Q: What does DFT (r2SCAN) give for YScN2 (Pmmm)?
A: The hole mass (harmonic mean over directions) is 0.367 m_e, the shear modulus (Hill average) is 140.8 GPa, the Young's modulus (Hill average) is 337.7 GPa, the Poisson's ratio (Hill average) is 0.200, the longitudinal speed of sound in a polycrystal is 8.547 km/s and the transverse speed of sound in a polycrystal is 5.237 km/s.

Task: estimate the mBEEF result for K2PbSnGeSe4 (Cm) (remark: doubtful).
Answer: hole mass (harmonic mean over directions) 0.382 m_e

Task: estimate the DFT (r2SCAN) result for SnPbGe<sub>5</sub>Se<sub>5</sub>Te<sub>2</sub> (Imm2) (remark: doubtful: the gap is so narrow that the bands may be inverted).
Answer: hole mass (harmonic mean over directions) 0.116 m_e

Task: estimate the HLE17 result for MgGaAlSe2Te2 (C2) (remark: doubtful).
Answer: hole mass (harmonic mean over directions) 0.550 m_e

Q: What does DFT (r2SCAN) give for Y<sub>3</sub>SbO<sub>6</sub> (R-3) (remark: doubtful)?
A: The hole mass (harmonic mean over directions) is 2.148 m_e.

Q: What does EV93 give for Be2In4SiGeN8 (Amm2)?
A: The hole mass (harmonic mean over directions) is 0.402 m_e.

Task: estimate the DFT (r2SCAN) result for MgPb<sub>2</sub>SSe<sub>2</sub> (Imm2).
Answer: hole mass (harmonic mean over directions) 0.238 m_e

Task: estimate the rVV10 result for AsSBr (P2<sub>1</sub>/m).
Answer: hole mass (harmonic mean over directions) 1.391 m_e, shear modulus (Hill average) 7.88 GPa, Young's modulus (Hill average) 21.33 GPa and Poisson's ratio (Hill average) 0.353